Calculated properties

| crystal | system | theory | result |
|---|---|---|---|
| CHF3 on clean Pt(111) | coverage 0.94 per nm², intact | r²SCAN+rVV10 | net Bader charge of the adsorbate -0.03 e; adsorbate-induced work function change 0.17 eV |
| additional F atom adsorbed on the Si-terminated (110) surface of Mo3Si carrying 5.9 preadsorbed F per nm² | 1.35 nm² cell | rev-vdW-DF2 | net Bader charge of the adsorbate -0.85 e; change in work function due to adsorption -0.04 eV; highest-frequency harmonic mode of the adsorbate 530 1/cm |